DFT results

Formula  System  Method  Bader charge of the Cd atom (defect charge 0) [e]  Bader charge of the Cd atom (defect charge -2) [e]
t-HfO₂  Cd atom occupying a Hf lattice site  r2SCAN meta-GGA  1.39  1.36